First-principles data

Q: What does r2SCAN, at 0 K, by one route give for Ta₁₂MoO₃₃ in C2?
A: The spontaneous polarization is 14.5 μC/cm2.